| Formula | System | Method | Remark | Result |
|---|---|---|---|---|
| surface reaction HF(ads) → F(ads) + H(ads) on Al/Co-terminated CoAl(110) | - | RPBE//rev-vdW-DF2 | - | activation barrier relative to the adsorbed reactant 0.32 eV; transition-state energy referenced to the vapor-phase reactant 0.22 eV |
| the reaction HCOOH* → HCOO* + H* on Ru(0001) precovered with 9.8 CO per nm² | 1.02 nm² cell | rev-vdW-DF2 | this method missed its lab check on clean surfaces' barriers | activation barrier relative to the adsorbed reactant 0.80 eV; transition-state energy relative to the separately adsorbed products 1.22 eV; transition-state destabilization relative to the clean surface, both energies referenced to the gas (positive = less stable) 0.13 eV |
| CH2CHCH2(ads) → CH2CHCH(ads) + H(ads) on IrAl(110) with mixed Al/Ir termination | - | optB88-vdW//rev-vdW-DF2 | the same calculation in rev-vdW-DF2 missed its lab check | activation barrier relative to the adsorbed reactant 0.94 eV |
| HF* → F* + H* on Mo(321) | - | rev-vdW-DF2 | this method missed its lab check | activation barrier relative to the adsorbed reactant 0.11 eV; transition-state energy referenced to the vapor-phase reactant -0.45 eV |
| W(C2H5)F3* dissociation into WF3* and C2H5* on W(110) | - | rev-vdW-DF2 | this method missed its lab check | activation barrier relative to the adsorbed reactant 0.53 eV |
| dissociation of adsorbed SiIN(CH3)2 into adsorbed N(CH3)2 and SiI on the Si-terminated (112) surface of tetragonal WSi2 | - | optB88-vdW//rev-vdW-DF2 | the same calculation in rev-vdW-DF2 missed its lab check | activation barrier relative to the adsorbed reactant 0.13 eV |
| CHF2* dissociation to CF2* + H* at the (111) surface of rhodium | - | RPBE//rev-vdW-DF2 | - | activation barrier relative to the adsorbed reactant 0.48 eV |
| SiHF(ads) → SiF(ads) + H(ads) on CoSi(100) with mixed Co/Si termination | - | rev-vdW-DF2 | this method missed its lab check | activation barrier relative to the adsorbed reactant 0.21 eV |